compound & space group & experimental value & theory & result \\
\hline
hexagonal LaNi3Al2 & P6/mmm & - & DFT-r2SCAN & density 6.54 g/cm³; cohesive energy 4.69 eV/atom; states at Fermi level 0.53 per eV per atom \\
grattarolaite (Fe3O3(PO4)) & - & density 4.06 g/cm³ (single crystal, 298 K, X-ray diffraction) & DFT-r2SCAN & density 4.07 g/cm³; energy above competing phases -1 meV/atom; cohesive energy 5.30 eV/atom \\